Crystal  Space group  System  Method  Remark  Result
Mg3Ir2CuIn3  P-62m  (10-10) surface, 13.2 Å film  r²SCAN  doubtful  density of states within about 0.2 eV of the Fermi energy 0.373 states/eV per atom
RhPd4Zn5  P4/mmm  (101) surface, 11.9 Å film  BEEF-vdW  -  density of states within about 0.2 eV of the Fermi energy 0.328 states/eV per atom
Mo3Ru2Ni  P-6m2, no. 187  (11-20) surface plane, thickness t = 8.2 Å  r²SCAN  -  density of states within about 0.2 eV of the Fermi energy 1.020 states/eV per atom
Ir5Rh  Amm2, no. 38  (110) surface plane, thickness t = 3.5 Å  PBEsol  -  density of states within about 0.2 eV of the Fermi energy 1.530 states/eV per atom
NbW8  I4/mmm, no. 139  (100) surface plane, thickness t = 19.0 Å  WC  -  density of states within about 0.2 eV of the Fermi energy 0.594 states/eV per atom
SrAg2Al2  I4/mmm  (100) surface, 4.3 Å film  r²SCAN  doubtful  density of states within about 0.2 eV of the Fermi energy 0.683 states/eV per atom
BaPdInSn2  I4mm  (100) surface, 7.3 Å film  HISS  doubtful  density of states within about 0.2 eV of the Fermi energy 0.392 states/eV per atom
dihafnium sulfide (Hf2S)  P-3m1, no. 164  -  PBEsol  -  density of states within about 0.2 eV of the Fermi energy 0.281 states/eV per atom; mean magnitude of the group velocity on the Fermi surface 4.942 10⁵ m/s